[r2SCAN+D3(BJ)-ATM+SOC] Pd2La2GeAs (P-6m2, No. 187): calculated energy gap = 0.0 eV
[HSEsol] alpha-PbO2-type GeO2 (Pbcn, No. 60): calculated energy gap = 3.9 eV [lab value: GeO2 (rutile, P42/mnm): band gap = 4.68 eV]
[r2SCAN meta-GGA] ZrMn4Cu (F-43m): calculated energy gap = 0.0 eV
[HSE06 hybrid DFT] Al8LaSc3 (P3m1, No. 156): calculated energy gap = 0.0 eV
[HSE06 hybrid DFT] AuSrF5 (P-1, No. 2), fixed CaAuF5 cell: calculated energy gap = 4.4 eV
[DFT (PBEsol)] CaBePH (P3m1): calculated energy gap = 0.9 eV
[HSE06 hybrid DFT] Pd5MnP (P4/mmm, No. 123), fixed MnNi5P cell: calculated energy gap = 0.0 eV
[HSE06 hybrid DFT] 3R-AlCuO2, (10-10)-plane biaxial strain: +3%, cell clamped out of plane: calculated energy gap = 3.1 eV
[PBE0] ZnTiN2 (I-42d): calculated energy gap = 3.5 eV
[PBE0] Mg2GeSe4 (Fd-3m, No. 227), at 3 GPa: calculated energy gap = 1.0 eV [lab value: Mg2GeSe4 (orthorhombic, Pnma) at ambient pressure: band gap = 2.02 eV (single crystal)]
[r2SCAN meta-GGA] YKFr2I6 (Fm-3m, No. 225): calculated energy gap = 3.7 eV
[HSE06 hybrid DFT] ZnCdMg2S4 (R3m, No. 160): calculated energy gap = 2.1 eV